Calculated properties

| Crystal | Symmetry | Case | Method | Remark | Result |
|---|---|---|---|---|---|
| Hf2ZrTiO8 | C2/m | neutral O vacancy (next to 1 Hf, 1 Ti and 1 Zr), 36-atom cell, from the pure elements | MACE-MPA-0+D3(BJ) (machine-learned potential) | - | ΔE_f 5.27 eV |
| MgMnAu2 | P4/mmm | (110) surface, 4.5 Å film | PBEsol+SOC | - | magnetic moment 1.10 μB/atom |
| Pd₂Au₂AgCu₂ | C2/m, monoclinic | (0 0 1) surface, thickness t = 17.7 Å | PET-OMat-S (machine-learned potential) | - | surface energy σ 1.24 J m-2 |
| thorium nitride chloride | P4/nmm, tetragonal | (1 0 0) surface, thickness t = 12.1 Å | HSE06 | - | average nearest-neighbour interatomic distance 2.537 Å; film thickness t from the outermost nuclear positions 10.24 Å; shortest nearest-neighbor distance 2.213 Å |
| Pb₂HgS₃ | C2/m, monoclinic | (1 0 0) surface, thickness t = 12.0 Å | mTASK | - | EA 2.43 eV |
| VMoRu | P4/nmm, tetragonal | vanadium-site Fe, 1 out of 8 | SevenNet-l3i5 (machine-learned potential) | doubtful: it relaxed to a cell whose proportions differ from the given one's by over 8% | ΔE_sub 0.35 eV |
| In₅Ga₃Te₂Se₄S₂ | Pm, monoclinic | - | rev-vdW-DF2 | - | formation enthalpy -0.46 eV/atom |
| AlSn₅Ge₈Te₁₄ | Cm, monoclinic | far configuration | r2SCAN | doubtful | defect pairing energy (negative when pairing is favourable) -0.117 eV |
| ScRh4Ga3 | R-3m | (10-10) surface, 3.7 Å film | PBEsol | - | surface energy σ 2.04 J m-2 |
| SrPtZn | P-6m2, hexagonal | (11-20) surface, thickness t = 4.3 Å | r²SCAN+rVV10 | doubtful | electronic density of states near the Fermi level (within about 0.2 eV) 0.348 states/eV per atom |
| W₂Ir₅Pt | Amm2, orthorhombic | Ir-site Rh (site 2 of 3), 1 out of 20 | OFR2 | doubtful: it includes the strain energy of another functional's geometry | ΔE_sub -0.04 eV |
| zircon-type gadolinium orthovanadate | - | vanadium-site Ir, 1 out of 6 | HISS | doubtful | computed widest gap in the density of states around E_F 2.771 eV |
| La₂Co₂B₃C | P1, triclinic | - | r2SCAN | doubtful: the average over energy may be far from the value at the Fermi level itself, and can even change the other way | electronic density of states near the Fermi level (within about 0.4 eV) 0.521 states/eV per atom |
| V₆PtIn | Pm-3, cubic | Pt-site Pd, 1 out of 4 | PET-OMAD-S (machine-learned potential) | - | ΔE_sub 1.18 eV |
| CaRh₂GaSi | I4mm, tetragonal | Si-site Zn, 1 out of 5 | r2SCAN | - | ΔE_sub 1.64 eV |
| Au₄Al₃ | I4/mmm, tetragonal | neutral interstitial C, 35 atoms per supercell | r2SCAN | - | electronic density of states near the Fermi level (within about 0.4 eV) 0.221 states/eV per atom |
| Mg₂Zr₄In₉Pb | Cm, monoclinic | intermediate pair | r2SCAN | - | electronic density of states near the Fermi level (within about 0.4 eV) 0.461 states/eV per atom; defect pairing energy (negative when pairing is favourable) -0.076 eV |
| BaCaAu₂As₂ | P-3m1, trigonal | (11-20) surface, thickness t = 6.7 Å | r2SCAN | - | workfunction 3.80 eV |
| lanthanum cobaltate | Pnma, orthorhombic | (0 0 1) surface, thickness t = 10.8 Å | r2SCAN | - | electronic density of states near the Fermi level (within about 0.2 eV) 0.175 states/eV per atom; spin polarisation in the vicinity of the Fermi level -54.35 %; maximum site-projected spin moment 2.245 Bohr magnetons |
| Al₃B₂P₄As | Cm, monoclinic | - | r²SCAN+D3(BJ) | - | formation enthalpy -0.39 eV/atom |
| HfPdNiAl | P-6m2, hexagonal | (11-20) surface, thickness t = 8.3 Å | PET-OMat-S (machine-learned potential) | - | surface energy σ 1.79 J m-2 |
| RhCo₃Ni₂Al₆ | C2/m, monoclinic | (0 0 1) surface, thickness t = 18.3 Å | HSE06 | doubtful: it includes the strain energy of another functional's geometry | surface energy σ 2.03 J m-2 |
| Cd₃Hg₂SeTe₄ | R3m, rhombohedral | Te-site As (next to 1 Cd and 3 Hg), 1 out of 16 | r²SCAN+D4 | doubtful: it includes the strain energy of another functional's geometry | ΔE_sub 1.01 eV |
| BSeS | P-1, triclinic | Se-site As, 1 out of 12 | LDA | doubtful: it includes the strain energy of another functional's geometry | ΔE_sub 1.06 eV |
| TaIrAl | P-62m, hexagonal | (10-10) surface, thickness t = 12.8 Å | HSE06 | - | workfunction 4.53 eV |
| Tl₂CdGeS₄ | I-42m, tetragonal | (1 0 0) surface, thickness t = 11.5 Å | LAK | - | EA 4.65 eV |
| Au₃Ag₈ | - | (100)-cut slab, approximately 9 Å thick, {510} in cubic notation, with palladium replacing the outermost silver | OFR2 | - | computed band gap 0.00 eV |
| YAu4 | C2/m | - | r2SCAN | - | a-axis lattice constant 9.540 Å; length of lattice vector b 4.206 Å; lattice parameter c 6.745 Å; density 15.21 g cm⁻³; average nearest-neighbour interatomic distance 2.980 Å; β (conventional cell) 135.0 deg |
| Ca2MgO3 | Immm | (001) surface, 4.9 Å film | SevenNet-l3i5+D3(BJ) (machine-learned potential) | - | surface energy σ 1.82 J m-2 |
| L10 AuCu | P4/mmm, tetragonal | - | r2SCAN | - | computed band gap 0.00 eV |
| Y8GaP3Se4 | R-3m | neutral P vacancy, 32-atom cell | r²SCAN+SOC | - | electronic density of states near the Fermi level (within about 0.4 eV) 0.328 states/eV per atom |
| Sr₃Al₂Ge₄ | C2/m, monoclinic | - | PBEsol | - | V/N 23.9 A^3/atom |